DFT results

Task: estimate the hybrid DFT (HSE06) result for Pb-site Ge in rock-salt PbSe (Fm-3m).
Answer: dNN(Ge–Se) at q = 0 2.61 Å and displacement of Ge from the lattice site in charge state 0 0.31 Å